1. OH-terminated α-cristobalite SiO2(101) with 4.9 single Si-OH groups per nm², band of the Hf-Cl stretch of Cl bonded to Hf (the higher in wavenumber of 2 such; one mode per cell) at the reacting site after the step O-HfCl3* + MeOH → O-HfCl2(OMe)* + HCl (earlier: HfCl4 binds at O-H and loses Cl as HCl), 1.6 nm² surface cell: r²SCAN+rVV10 (remark: such values missed their lab check in r2SCAN+rVV10; the product may have lower forms; less sure, as it couples to atoms that were held) harmonic wavenumber 370 cm-1, harmonic wavenumber with D in place of H 369 cm-1
2. monoclinic HfO2 (P21/c), C on O's site next to Y on Hf's site, charge +2, at a 3-fold site of O, C1 symmetry, local vibrational mode: the 2nd highest of 2, mainly a stretch of O-C: RPBE at r²SCAN's lattice (remark: its lab check passed, but had no case like this) harmonic wavenumber 898 cm-1
3. β-phase Si3N4 (0001) surface with areal densities of 6.0 NH2/nm² and 6.0 NH/nm², gain peak (mostly the N-H stretch of weakly hydrogen-bonded NH bonded to two Si) in the infrared difference spectrum (after less before, reacting groups only, field normal to the surface, 20 cm-1 line width) of the step N-H* + N-Hf(NH2)3* → (N)2Hf(NH2)2* + NH3 (earlier: HfCl4 binds at N-H and loses Cl as HCl, then NH3 replaces the grafted group's Cl with NH2, releasing HCl (three times)), 1.5 nm² surface cell: r²SCAN+rVV10 (remark: such values missed their lab check in r2SCAN+rVV10; the product may have lower forms) harmonic wavenumber 3439 cm-1
4. (2×1)-reconstructed Si(100) surface with each dimer capped by one NH2 and one H and all NH2 on the same side of the row, band of the N-H stretch of NH bonded to Hf and Si (one mode per cell) at the reacting site after the step N-H* + Hf(NEtMe)4 → N-Hf(NEtMe)3* + HNEtMe, 1.2 nm² surface cell: rev-vdW-DF2 (remark: the product may have lower forms) harmonic wavenumber 3364 cm-1
5. bare (0001)-oriented Ru, band of the symmetric Ru-C stretch of CH2 bonded to three Ru (one mode per cell) at the reacting site after the step Me* → CH2* + H* (earlier: Me is adsorbed alone), 1.0 nm² surface cell: rev-vdW-DF2 (remark: such values missed their lab check in r2SCAN+rVV10; the product may have lower forms) harmonic wavenumber 540 cm-1
6. amorphous InGaZnO4 with 6.9 OH per nm², band of the O-H stretch of OH bonded to Ga (one mode per cell) at the reacting site before the step O-H* + AlMe3 → O-AlMe2* + CH4, 1.2 nm² cell: rev-vdW-DF2 (remark: such values missed their lab check in r2SCAN+rVV10; one small patch, and a learned potential made the glass) harmonic wavenumber 3670 cm-1